Simulation summary

compound  symmetry  case  theory  result  lab value
monoclinic barium bismuthate  No. 12  +2.4% biaxial strain in the (010) plane  PBEsol  electronic density of states near the Fermi level (within about 0.2 eV) 0.036 states/eV per atom; total energy per atom referenced to zero strain 11.43 meV per atom; mean in-plane normal stress in the tension-positive convention 4.702 GPa  -
NbAg7  Im-3m  -  PBE  electronic density of states near the Fermi level (within about 0.2 eV) 1.655 states/eV per atom  -
Al4SbN3  No. 8  -  PBEsol  electronic density of states near the Fermi level (within about 0.2 eV) 0.246 states/eV per atom  -
BaLaCo2O6  P4/mmm  +1% biaxial strain in the (001) plane  PBEsol  electronic density of states near the Fermi level (within about 0.2 eV) 0.769 states/eV per atom; spin polarization around the Fermi energy -75.96 %; total energy per atom referenced to zero strain 1.322 meV per atom; mean in-plane normal stress in the tension-positive convention 2.471 GPa  -
CuRu  No. 221  -  PBE  electronic density of states near the Fermi level (within about 0.2 eV) 1.297 states/eV per atom; average Fermi velocity 3.687 10⁵ m/s; G_H 62.62 GPa; polycrystalline Young's modulus (Hill) 171.2 GPa; C11 227.2 GPa; C12 209.3 GPa  -
cubic perovskite strontium cobaltite  -  +1% biaxial strain in the (001) plane  PBE  electronic density of states near the Fermi level (within about 0.2 eV) 0.680 states/eV per atom; spin polarization around the Fermi energy -74.92 %; maximum local spin moment 1.794 μ_B  unstrained SrCoO3 (cubic perovskite, Pm-3m): ordered moment 2.1 μB (polycrystal, for Co, electrochemical synthesis)
NbSiC2  P3m1  -  PW91  electronic density of states near the Fermi level (within about 0.2 eV) 0.382 states/eV per atom  -
Hf2CoPtSi4  No. 6  +4.5% biaxial strain in the (001) plane  PBE  electronic density of states near the Fermi level (within about 0.2 eV) 0.448 states/eV per atom  -